{"compound": "α-cristobalite SiO2(101) surface with a single-silanol density of 4.9 nm⁻²", "system": "reaction O-W(NtBu)2(NMe2)* + O3 → O-W(NtBu)2(NMeCH2-OOOH)* (oxidant's insertion; following O-H* + W(NtBu)2(NMe2)2 → O-W(NtBu)2(NMe2)* + HNMe2; the grafted W is bonded to one O of the surface), surface supercell of 1.63 nm²", "method": "r²SCAN+rVV10", "length of the new C-O bond in the product [Å]": 1.44, "length of the new H-O bond in the product [Å]": 0.97}
{"compound": "hydroxylated bixbyite In2O3(111), with 3.4 bridging OH per nm²", "system": "reaction O-InMe2* + O3 → O-InMe(CH2-OOOH)* (oxidant's insertion; following O-H* + InMe3 → O-InMe2* + CH4; the grafted In is bonded to one O and one OH of the surface), 1.78 nm² cell", "method": "r²SCAN+rVV10", "length of the new C-O bond in the product [Å]": 1.43, "length of the new H-O bond in the product [Å]": 1.02}